DFT results

BiAs$_{3}$S$_{6}$ (P2$_{1}$/m)
functional: optB86b-vdW
remark: doubtful: it includes the strain energy of another functional's geometry
formation energy per atom: -0.29 eV per atom

ordered HfS$_{0.75}$SeTe$_{0.25}$ (P3m1), Lu$_{\mathrm{Hf}}$ (site 2 of 4), 1 in 12
functional: rVV10
substitution energy E$_{sub}$: -0.10 eV

Sc$_{3}$SiSe$_{2}$ (C2/c), H$_{\mathrm{i}}^{×}$, 36-atom cell
functional: r2SCAN
maximum host-atom displacement: 0.129 Å

CoPdAu$_{2}$Sn$_{4}$ (C2/m)
functional: HSE06
remark: doubtful: it includes the strain energy of another functional's geometry
formation energy per atom: -0.18 eV per atom

LaScVAsO$_{8}$ (I-4m2)
functional: HSE06+BSE
589 nm reflectivity: 12.33 %
real part of the complex refractive index at 589 nm: 2.082

MnIn$_{2}$GeO$_{6}$ (R3), Cu$_{\mathrm{Mn}}$, 1 in 4
functional: PBEsol
average DOS within approximately ±0.4 eV of the Fermi level: 0.268 states/eV per atom
spin polarisation near the Fermi level: 69.27 %
total magnetization of the cell: 13.97 μB
largest local magnetic moment (spin contribution): 3.922 μB

NbW$_{2}$Mo$_{5}$ (I4/mmm)
functional: LDA
average DOS within approximately ±0.4 eV of the Fermi level: 0.505 states/eV per atom

Ba3Ti2MnO9 (P-3m1), neutral Ba vacancy (site 1 of 2), 45-atom cell
functional: r2SCAN
remark: doubtful
total magnetization of the cell: 7.004 μB

ZrP$_{2}$O$_{6}$F$_{2}$ (P-3m1)
functional: r2SCAN
remark: doubtful
reciprocal of the direction-averaged inverse hole effective mass: 2.250 m_e

Ti$_{5}$Rh$_{4}$Pt (1 0 1) (P4/mmm), 11.4 Å film
functional: OFR2
vacuum work function: 3.98 eV

RbAgSiF$_{6}$ (P312), Rb$_{\mathrm{i}}^{×}$, 27-atom cell, from the pure elements
functional: vdW-DF-C09
defect formation enthalpy ΔH$_{f}$: -1.64 eV

Cr2As (P4/nmm), (100) surface, 5.2 Å film
functional: MS0
remark: doubtful
vacuum work function: 4.20 eV

Ti$_{4}$CoCu$_{3}$ (1 0 0) (I4mm), 6.4 Å film
functional: HSE06
vacuum work function: 4.08 eV

La$_{2}$Ir$_{2}$Ni (1 0 0) (Immm), 8.5 Å film
functional: r2SCAN
vacuum work function: 2.64 eV

scheelite-type BaWO$_{4}$, Rb$_{\mathrm{Ba}}$, 1 in 4
functional: LDA
computed widest DOS gap near the Fermi level E$_{F}$: 4.591 eV
computed highest occupied to lowest unoccupied eigenvalue gap: 0.000 eV

YPd2Ga (Pnma), (110) surface, 7.6 Å film
functional: r2SCAN
average nearest-neighbor distance: 2.581 Å
slab thickness between the outermost nuclei: 6.091 Å
smallest interatomic separation: 2.445 Å